Simulation summary

Within DFT (r2SCAN), YBiO3 (C2/c) is found to have a hole mass (at 15° from the normal to the bc plane) of 3.6 m_e, a hole mass (along b) of 6.6 m_e and a hole mass (at 15° from c) of 8.9 m_e.